Simulation summary

| Compound | Space group | Theory | DOS at the Fermi level (SOC included) [per eV per atom] |
|---|---|---|---|
| Cs2SbBr5Cl | I4mm | r²SCAN+rVV10 | 0.41 |
| Rb2MnI2Br4 | I4/mmm | r²SCAN+U+rVV10 | 0.30 |